Simulation summary

| crystal | symmetry | case | functional | remark | result |
|---|---|---|---|---|---|
| baddeleyite-type HfO2 | - | defect pair of substitutional Zr on the Hf site and substitutional Sn on the Hf site (Zr_Hf–Sn_Hf), charge 0, atom: O with 1 Sn at 2.05 Å, 1 Zr at 2.07 Å and 1 Hf at 2.13 Å, 2.0 Å from the defect | PBEsol ΔSCF on r2SCAN geometries | such values missed their lab check | O 1s binding energy shift with respect to the corresponding site in the pristine bulk 0.01 eV; ΔE_B(O 1s) relative to the perfect-crystal O site average -0.22 eV |
| bilayer of a-HfO2 on top of a-Al2O3 | - | O atom (bonded to 1 Al at 1.70 Å and 1 Hf at 1.90 Å with an angle of 147°; 1.5 Å from the defect's centre; 0.4 Å into the amorphous Al2O3 from the interface) at an O vacancy (charge +2; 0.5 Å into the amorphous Al2O3 from the interface) in a stack | r2SCAN ΔSCF on HSE06 geometries | atoms' shifts narrowly missed their lab check; one small model of the interface; includes a wider rearrangement of the stack | O 1s XPS peak shift toward higher binding energy from the average position inside the amorphous Al2O3 before the defect is introduced -0.32 eV |
| bixbyite In2O3 | Ia-3, No. 206 | defect pair of substitutional Zn on the In site and substitutional Mo on the In site (Zn_In–Mo_In), charge +2, on the In site with 6 O at 2.13 to 2.23 Å, atom: O with 1 Mo at 1.81 Å and 2 In at 2.38 Å, 1.8 Å from the defect | PBEsol ΔSCF on r2SCAN geometries | such values missed their lab check | O 1s core-level shift (CLS) referenced to the ideal bulk crystal 1.41 eV |
| alpha-Al2O3 | R-3c, No. 167 | defect pair of a Cu interstitial defect and substitutional Mg on the Al site (Cu_i–Mg_Al), charge 0, atom: O with 3 Al at 1.84 to 1.95 Å, 1 Cu at 2.08 Å and 1 Mg at 2.09 Å, 2.1 Å from the defect | HSE06 ΔSCF on r2SCAN geometries | such values missed their lab check | O 1s core-level shift (CLS) referenced to the ideal bulk crystal -0.27 eV |
| amorphous oxide of Ga and Zn in the atomic ratio 2:1 | - | O atom (neighbours Ga at 1.89 Å (which has 5 O), Zn at 1.91 Å (4 O), Ga at 1.92 Å (5 O); 3.2 Å from the defect) at interstitial H (charge -1; as H on metal; nearest metals Ga at 1.6 Å, Zn at 1.8 Å, Ga at 3.0 Å, Ga at 3.1 Å and Ga at 3.2 Å) | HSE06 ΔSCF on r2SCAN geometries | not checked against measurements; a learned potential made the glass; usually not the lowest form at this charge; includes a lasting rearrangement of the glass; without the cell's charged background, about 0.2 eV higher per unit of positive charge | ΔBE(O 1s) relative to the O mean in the defect-free film -0.67 eV |
| a-InGaZnO (In:Ga:Zn = 1:3:6) | - | O atom (neighbours Zn at 1.95 Å (which has 4 O), Zn at 1.97 Å (4 O), In at 2.14 Å (5 O), In at 2.28 Å (4 O); 3.15 Å from the defect) at an O vacancy (charge 0; the missing O was bonded to 3 In and 1 Zn; nearest metals In at 2.0 Å, Zn at 2.4 Å, In at 2.5 Å, In at 2.5 Å and In at 3.0 Å) | r2SCAN ΔSCF | not checked against measurements; a learned potential made the glass; it may ionize in a larger cell | ΔBE(O 1s) relative to the O mean in the defect-free film -0.54 eV |
| SiO2 on Si0.75Ge0.25(110) pseudomorphic to Si | - | O atom (bonded to 2 Si at 1.60 Å with an angle of 122°; 4.0 Å from the defect's centre; 2.6 Å into the amorphous SiO2 from the interface) at a Si dangling bond (backed by three Si, a centre of the Pb family) with N in place of the Si (charge 0; 1.2 Å into the Si0.75Ge0.25 from the interface) in a stack | r2SCAN ΔSCF on HSE06 geometries | atoms' shifts narrowly missed their lab check; one small model of the interface | O 1s XPS peak shift toward higher binding energy from the average position inside the amorphous SiO2 before the defect is introduced -0.52 eV |
| amorphous ZrO2 on amorphous Al2O3 | - | O atom (bonded to 3 Zr at 2.12 to 2.21 Å; 1.9 Å from the defect's centre; 3.3 Å into the amorphous ZrO2 from the interface) at an O vacancy (charge 0; 4.2 Å into the amorphous ZrO2 from the interface) in a stack | HSE06 ΔSCF | atoms' shifts narrowly missed their lab check; one small model of the interface; includes a wider rearrangement of the stack | O 1s BE shift vs. the same atom without the defect -0.50 eV |
| HfO2/SiO2 on Si0.5Ge0.5(001) strained to Si | - | O atom (bonded to 2 Si at 1.61 to 1.65 Å with an angle of 148°; 2.2 Å from the defect's centre; 1.1 Å into the amorphous SiO2 from the Si0.5Ge0.5/SiO2 interface at the channel's upper face) at an O vacancy (charge 0; 0.1 Å into the amorphous SiO2 from the Si0.5Ge0.5/SiO2 interface at the channel's upper face) in a stack | r2SCAN ΔSCF on HSE06 geometries | atoms' shifts narrowly missed their lab check; one small model of the interface; the alloy is an ordered stand-in | O 1s CLS vs. the average BE in the interior of the defect-free a-SiO2 layer atop the channel -0.67 eV |
| amorphous oxide of In and Zn in the atomic ratio 1:5 | - | O atom (neighbours Zn at 1.98 Å (which has 4 O), In at 2.05 Å (4 O), In at 2.07 Å (5 O); 2.35 Å from the defect) at an O vacancy (charge +2; the missing O was bonded to 2 In and 2 Zn; nearest metals In at 2.4 Å, In at 2.5 Å, Zn at 2.6 Å, Zn at 2.6 Å and Zn at 3.4 Å) | r2SCAN ΔSCF | not checked against measurements; a learned potential made the glass; without the cell's charged background, about 0.2 eV higher per unit of positive charge | ΔBE(O 1s) relative to the O mean in the defect-free film 0.35 eV |
| AlAs | - | defect pair of a H interstitial defect and substitutional O on the As site (H_i–O_As), charge +2, atom: O with 1 H at 0.98 Å and 2 Al at 1.93 Å, part of the defect | r2SCAN ΔSCF | such values missed their lab check; one k-point can split like atoms by about 0.3 eV | O 1s core-level shift with respect to O_As in the +1 charge state 1.64 eV; initial-state term of ΔE_B(O 1s) (reference: O on the As site, defect charge +1) 0.96 eV; final-state contribution to the O 1s core-level shift relative to O on the As site in charge state +1 0.68 eV |
| (101) face of alpha-cristobalite SiO2 carrying 4.9 hydroxyls per square nanometre as single silanols | - | O atom (in C8H21HfO4; bonded to C and Hf; one of 3 alike) of reacted Hf(OEt)4 (turned into C8H21HfO4 (with H from the slab, on O)), coverage 0.61 × 10¹⁴ cm⁻² | PBEsol ΔSCF on r2SCAN+rVV10 geometries | not checked against measurements; other products may be lower | core-level O 1s binding-energy shift (relative to O bonded to C and Hf in gaseous Hf(OEt)4, a mean over 4 such atoms) -0.47 eV |
| ordered Hf0.5Zr0.5O2 | Pc, No. 7 | defect pair of an O vacancy and substitutional La on the Hf site (V_O–La_Hf), polar orthorhombic phase, Hf and Zr in alternate (001) planes, charge -3, on the O site with 2 Hf at 2.04 to 2.13 Å and 1 Zr at 2.17 Å, atom: O with 2 Zr at 2.09 to 2.24 Å, 1 Hf at 2.14 Å and 1 La at 2.52 Å, 2.5 Å from the defect | r2SCAN ΔSCF | such values missed their lab check | O 1s binding energy shift with respect to the corresponding site in the pristine bulk -0.79 eV; ΔE_B(O 1s) relative to the perfect-crystal O site average -0.56 eV; initial-state component of the oxygen 1s XPS chemical shift, referenced to the same crystallographic site in the defect-free host -0.71 eV; final-state contribution to the O 1s core-level shift relative to the same site in the perfect crystal -0.08 eV |
| adsorbate-free 4H-SiC(11-20) surface | - | O atom (bonded to C, and to Si of the surface) of intact adsorbed acetylacetone (enol), coverage 0.93 × 10¹⁴ cm⁻² | HSE06 ΔSCF on r2SCAN+rVV10 geometries | not checked against measurements; at best metastable, as a reacted form is lower | core-level shift (CLS) of O 1s with respect to O bound to C in the free acetylacetone molecule -0.76 eV |
| monoclinic Ga2O3 | - | defect pair of a H interstitial defect and substitutional Zr on the Ga site (H_i–Zr_Ga), charge 0, on the Ga site with 6 O at 1.94 to 2.07 Å, atom: O with 2 Ga at 1.86 Å and 1 Zr at 2.07 Å, 2.1 Å from the defect | PBEsol ΔSCF on r2SCAN geometries | such values missed their lab check | O 1s binding energy shift with respect to the corresponding site in the pristine bulk 0.19 eV; ΔE_B(O 1s) relative to the perfect-crystal O site average 0.30 eV |
| hydroxylated hexagonal La2O3(0001), with 10.0 OH per nm² | - | surface O atom (bonded to H and La, and to Al of the adsorbate; donating an H bond to O; 0.4 Å above the adsorbate-free surface's top heavy atom) beside the adsorbed product of the step O-H* + O-AlEt2* → (O)2AlEt* + C2H6 (earlier: AlEt3 monomer binds at O-H and loses Et as C2H6), coverage 0.83 per nm² | HSE06 ΔSCF on r2SCAN+rVV10 geometries | its lab check passed, but had no case like this; one of several forms of this termination; the surface is metastable, as it has a lower form; the substrate's O line converged slowly; the product may have lower forms; a little less sure, as it converged slowly | binding energy offset of the oxygen 1s photoemission peak from the substrate's own peak 2.64 eV |
| o-Hf0.5Zr0.5O2(100) on a-SiO2 | - | O atom (bonded to 2 Hf at 2.01 to 2.28 Å and 1 Zr at 2.09 Å; 3.2 Å from the defect's centre; 2.9 Å into the orthorhombic Hf0.5Zr0.5O2 from the interface) at an O vacancy (charge -2; 4.5 Å into the orthorhombic Hf0.5Zr0.5O2 from the interface) in a stack | PBEsol ΔSCF on HSE06 geometries | atoms' shifts narrowly missed their lab check; one small model of the interface; the alloy is an ordered stand-in | O 1s core-level shift vs. the average line in pristine orthorhombic Hf0.5Zr0.5O2 -0.83 eV; initial-state part of the O 1s CLS referenced to the defect-free o-Hf0.5Zr0.5O2 mean line -0.64 eV; O 1s core-level shift due to final-state effects, taking as reference the mean line inside the defect-free orthorhombic Hf0.5Zr0.5O2 film -0.19 eV |
| nitrided SiO2/4H-SiC (polar faces) | - | O atom (bonded to 1 C at 1.42 Å and 1 Si at 1.62 Å with an angle of 138°; 3.0 Å from the defect's centre; 0.6 Å into the amorphous SiO2 from the interface at the C face (000-1) of 4H-SiC) at interstitial H (charge +1; 0.2 Å into the amorphous SiO2 from the interface at the C face (000-1) of 4H-SiC) in a stack | r2SCAN ΔSCF on HSE06 geometries | atoms' shifts narrowly missed their lab check; one small model of the interface | O 1s BE shift vs. the same atom without the defect 0.50 eV |
| a-InGaZnO (In:Ga:Zn = 3:1:1) | - | O atom (neighbours In at 2.09 Å (which has 5 O), In at 2.14 Å (5 O), Zn at 2.21 Å (4 O), In at 2.21 Å (5 O); 2.48 Å from the defect) at an O vacancy with one H 2.9 Å away (charge -1; as H on metal; the missing O was bonded to 2 In, 1 Ga and 1 Zn; the metals nearest to the vacant site are Ga at 1.4 Å, In at 2.0 Å, In at 2.2 Å, Zn at 2.4 Å and Ga at 3.2 Å) | LAK ΔSCF on r2SCAN geometries | not checked against measurements; a learned potential made the glass; the structure isn't a minimum in HSE06; it may ionize in a larger cell; metals trap two of the electrons, and in HSE06 such forms are almost never as stable as charge +1; without the cell's charged background, about 0.2 eV higher per unit of positive charge | ΔBE(O 1s) relative to the O mean in the defect-free film -0.31 eV |
| amorphous oxide of Ga and Zn in the atomic ratio 1:2 | - | O atom (neighbours Zn at 1.94 Å (which has 5 O), Ga at 1.96 Å (3 O), Zn at 2.02 Å (4 O), Zn at 2.13 Å (4 O); 2.02 Å from the defect) at an O vacancy holding one H (charge -1; as H on metal; the missing O was bonded to 1 Ga and 2 Zn; nearest metals Zn at 1.3 Å, Zn at 2.0 Å, Ga at 2.7 Å, Ga at 3.2 Å and Ga at 3.4 Å) | HSE06 ΔSCF on r2SCAN geometries | not checked against measurements; a learned potential made the glass; metals trap two of the electrons, and in HSE06 such forms are almost never as stable as charge +1; without the cell's charged background, about 0.2 eV higher per unit of positive charge | ΔBE(O 1s) relative to the O mean in the defect-free film -0.62 eV |
| a-InGaZnO (In:Ga:Zn = 2:1:2) | - | O atom (neighbours Ga at 1.91 Å (which has 4 O), Zn at 2.02 Å (4 O), Zn at 2.15 Å (4 O), In at 2.18 Å (5 O); 2.38 Å from the defect) at an O vacancy (charge +2; the missing O was bonded to 1 In, 1 Ga and 2 Zn; nearest metals Ga at 2.1 Å, Zn at 2.4 Å, In at 2.6 Å, Zn at 2.8 Å and In at 3.1 Å) | r2SCAN ΔSCF | not checked against measurements; a learned potential made the glass; includes a lasting rearrangement of the glass; without the cell's charged background, about 0.2 eV higher per unit of positive charge | ΔBE(O 1s) relative to the O mean in the defect-free film 1.08 eV |
| amorphous oxide of Ga and Zn in the atomic ratio 5:1 | - | O atom (neighbours Ga at 1.84 Å (which has 4 O), Ga at 2.01 Å (4 O), Zn at 2.05 Å (5 O), Ga at 2.23 Å (5 O); 2.58 Å from the defect) at an O vacancy (charge +2; the missing O was bonded to 3 Ga; nearest metals Ga at 2.1 Å, Ga at 2.6 Å, Ga at 2.7 Å, Ga at 2.9 Å and Ga at 3.8 Å) | LAK ΔSCF on r2SCAN geometries | not checked against measurements; a learned potential made the glass; includes a lasting rearrangement of the glass; without the cell's charged background, about 0.2 eV higher per unit of positive charge | ΔBE(O 1s) relative to the O mean in the defect-free film 0.16 eV |
| bilayer of a-Al2O3 on top of a-InGa3Zn2O8 | - | O atom (bonded to 3 Al at 1.75 to 1.96 Å; 2.3 Å from the defect's centre; 5.4 Å into the amorphous Al2O3 from the other interface) at an O vacancy (charge +2; 5.2 Å into the amorphous Al2O3 from the interface) in a stack | r2SCAN ΔSCF on HSE06 geometries | atoms' shifts narrowly missed their lab check; one small model of the interface | O 1s XPS peak shift toward higher binding energy from the average position inside the amorphous Al2O3 before the defect is introduced 0.89 eV |
| cubic Y2O3 | Ia-3 | Hf on Y's site next to Hf on Y's site, charge 0, on the Y site with 6 O at 2.25 to 2.33 Å, atom: O with 1 Hf at 2.02 Å and 2 Y at 2.24 to 2.30 Å, 2.0 Å from the defect | PBEsol ΔSCF on r2SCAN geometries | such values missed their lab check | O 1s core-level shift (CLS) referenced to the ideal bulk crystal -0.19 eV |
| amorphous ZrO2 film with TiN(001) top and bottom electrodes and 5.2 × 10¹⁴ cm⁻² of extra oxygen | - | O atom (bonded to 2 Zr at 1.96 to 2.11 Å with an angle of 120°; 1.4 Å from the defect's centre; 4.3 Å into the amorphous ZrO2 from the electrode's outer plane) at an O vacancy (4.1 Å into the amorphous ZrO2 from the electrode's outer plane) in a stack | LAK ΔSCF on r2SCAN geometries | atoms' shifts narrowly missed their lab check; one small model of the interface; includes a wider rearrangement of the stack; atoms move off their sites; a lower structure may be missing | O 1s BE shift vs. the same atom without the defect 0.48 eV |
| bilayer of a-HfO2 on top of a-SiO2 | - | O atom (bonded to 1 Si at 1.61 Å and 2 Hf at 2.16 to 2.22 Å; 3.9 Å from the defect's centre; 1.0 Å into the amorphous HfO2 from the interface) at an O vacancy with added H (charge -1; 1.5 Å into the amorphous HfO2 from the interface) in a stack | r2SCAN ΔSCF on HSE06 geometries | atoms' shifts narrowly missed their lab check; one small model of the interface | O 1s XPS peak shift toward higher binding energy from the average position inside the amorphous HfO2 before the defect is introduced 0.67 eV |
| clean Al(111) | - | O atom (in C5H7CuO2; bonded to C and Cu) of the adsorbed product of the step Cu(acac)2 → Cu(acac)* + acac*, coverage 0.91 × 10¹⁴ cm⁻² | PBEsol ΔSCF on r2SCAN+rVV10 geometries | not checked against measurements; the product may have lower forms | XPS chemical shift of O 1s vs. O bonded to 2 H in H2O(g) (adsorbate-free surface work function added) -4.18 eV |
| amorphous oxide of In and Ga in the atomic ratio 1:5 | - | O atom (of a hydroxyl; neighbours Ga at 2.00 Å (which has 5 O), In at 2.23 Å (6 O), Ga at 2.26 Å (6 O); H at 0.981 Å; 0.98 Å from the defect) at interstitial H (charge +1; as a hydroxyl; nearest metals Ga at 2.4 Å, Ga at 2.6 Å, Ga at 2.7 Å, In at 2.8 Å and In at 2.9 Å) | LAK ΔSCF on r2SCAN geometries | a learned potential made the glass; without the cell's charged background, about 0.2 eV higher per unit of positive charge | ΔBE(O 1s) relative to the O mean in the defect-free film 1.28 eV |
| model 2 of the amorphous SiO2/amorphous InGaZnO4 heterostructure | - | O atom (bonded to 1 Ga at 1.82 Å, 1 Zn at 1.98 Å and 1 In at 2.05 Å; 2.1 Å from the defect's centre; 1.8 Å into the amorphous InGaZnO4 from the interface) at a Ga vacancy with added H (charge -2; 1.1 Å into the amorphous InGaZnO4 from the interface) in a stack | r2SCAN ΔSCF on HSE06 geometries | atoms' shifts narrowly missed their lab check; one small model of the interface; includes a wider rearrangement of the stack; atoms move off their sites | O 1s XPS peak shift toward higher binding energy from the average position inside the amorphous InGaZnO4 before the defect is introduced -1.09 eV |
| (001) silicon with a nitrided SiO2 dielectric | - | O atom (bonded to 1 P at 1.63 Å and 1 Si at 1.64 Å with an angle of 135°; bonded to the added P; 5.6 Å into the amorphous SiO2 from the other interface) at a Si dangling bond (backed by three O) with P in place of the Si (charge 0; 5.9 Å into the amorphous SiO2 from the interface) in a stack | r2SCAN ΔSCF on HSE06 geometries | atoms' shifts narrowly missed their lab check; one small model of the interface | O 1s XPS peak shift toward higher binding energy from the average position inside the amorphous SiO2 before the defect is introduced 0.09 eV |
| SiO2 on the polar faces of GaN | - | O atom (bonded to 1 Si at 1.58 Å and 1 Ga at 1.85 Å with an angle of 115°; 2.6 Å from the defect's centre; 1.4 Å into the amorphous SiO2 from the interface at the N face (000-1) of GaN) at an O vacancy (charge 0; 1.7 Å into the amorphous SiO2 from the interface at the N face (000-1) of GaN) in a stack | HSE06 ΔSCF | atoms' shifts narrowly missed their lab check; one small model of the interface | O 1s BE shift vs. the same atom without the defect -0.22 eV |
| hydroxylated (-111) face of monoclinic-phase ZrO2 bearing 4.5 bridging OH groups per square nanometer | - | O atom (in C9H17N2O3Zr; bonded to C and O, and to Zr of the surface) of the adsorbed product of the step O-Zr(C5H5)(NMe2)2* + O3 → O-Zr(C5H5)(NMe2)(NMeCH2-OOOH)* (earlier: ZrCp(NMe2)3 binds at O-H and loses NMe2 as HNMe2), coverage 0.75 × 10¹⁴ cm⁻² | PBEsol ΔSCF on r2SCAN+rVV10 geometries | not checked against measurements; the product may have lower forms; less sure, as electrons probably drifted into a level that the hole pulls down | O 1s binding energy shift relative to O bonded to O in gas-phase O3 -3.78 eV |